First-principles data

compound & symmetry & theory & superconducting temperature by anisotropic Eliashberg theory [K] & experiment \\
\hline
NaIn$_4$Pb$_3$ & #187 & anisotropic Eliashberg theory in PBEsol & 5.3 & - \\
LuZrTcZn & #99 & anisotropic Eliashberg theory in PBEsol & 0.5 & - \\
B1 yttrium bismuthide & - & anisotropic Eliashberg theory in PBEsol & 0.0 & - \\
BiTa$_2$S$_4$ & #166 & anisotropic Eliashberg theory in PBEsol & 4.3 & - \\
AuBi & P63/mmc & anisotropic Eliashberg theory in PBEsol & 1.2 & - \\
ZrTcSi & #189 & anisotropic Eliashberg theory in PBEsol & 0.0 & - \\
SrPaN$_2$ & #194 & anisotropic Eliashberg theory in PBEsol & 0.0 & - \\
HfRe$_2$ & #227 & anisotropic Eliashberg theory in PBEsol & 13.3 & HfRe2 (C14, P63/mmc): superconducting temperature 4.8 K \\
Sr2Pd3Ag & P63/mmc & anisotropic Eliashberg theory in PBEsol & 0.0 & - \\
TiIn$_3$ & #139 & anisotropic Eliashberg theory in PBEsol & 0.0 & - \\
LiMg$_2$Zr & #187 & anisotropic Eliashberg theory in PBEsol & 3.9 & - \\
ReZn6 & Fm-3m & anisotropic Eliashberg theory in PBEsol & 0.0 & - \\
LaPdH$_3$ & #221 & anisotropic Eliashberg theory in PBEsol & 0.2 & - \\
Zr$_4$BSe$_3$ & #160 & anisotropic Eliashberg theory in PBEsol & 0.3 & - \\
LaIr$_3$B$_2$ & #191 & anisotropic Eliashberg theory in PBEsol & 4.3 & superconducting temperature 1.65 K (CaCu5 type (hP6)) \\
Ru$_2$Pd$_2$Be$_3$ & #139 & anisotropic Eliashberg theory in PBEsol & 2.4 & - \\